Heusler Ni2ZnGe, V_Ni[0] center, 32-atom host supercell, chemical potentials taken from the elemental phases by r²SCAN => formation energy 0.16 eV
KLaC4 (space group C2), neutral C vacancy (5-fold site), 24-atom cell, from the pure elements by PET-OMat-S (machine-learned potential) => formation energy 2.69 eV
orthorhombic ordered Sn0.5Ge0.5O2 (space group Cmmm), Sn_Ge[0] center, 24-atom host supercell, chemical potentials taken from the elemental phases by r²SCAN => formation energy -0.06 eV
tetragonal PbS2 (space group I4/mcm) by HSE06 => calculated widest gap near the Fermi level 0.500 eV, calculated gap between filled and empty levels 0.500 eV
hexagonal perovskite RbNiCl3 by rev-vdW-DF2+U => largest spin moment on one atom 1.703 μB; vs measured: ordered moment 1.3 μB (for Ni, extrapolated to 0 K, neutron diffraction)
rhombohedral ZnSnCTe (space group R3m) by PBEsol => volume 21.2 Å³ per atom
CoCu (space group P-6m2), (11-20) surface, 8.7 Å film by PBE => surface energy 1.94 J/m²
monoclinic CdZn3SO3 (space group Pm) by SevenNet-l3i5 (machine-learned potential) => volume 15.5 Å³ per atom
monoclinic Ga2GeSiO7(010) surface (space group Cm), thickness t = 8.2 Å by HSE06@PBE => calculated smallest direct gap 4.769 eV
monoclinic TiTaSi4 (space group C2), Mo_Ti center, 1 of 5 replaced by r2SCAN+SOC (remark: doubtful: it includes the strain energy of another functional's geometry) => substitution energy 1.42 eV
monoclinic ordered InP0.8As0.2 (space group Cm), In_i[0] center, 30 atoms/cell by LDA => calculated gap between filled and empty levels 0.000 eV
trigonal Cd3SSeTe (space group P3m1), I_Te center, 1 of 4 replaced by PBEsol => lattice constant a 4.354 Å, lattice constant c 10.76 Å, mean distance from the doped site to its 4 nearest neighbours 2.990 Å, change in volume per atom 1.708 %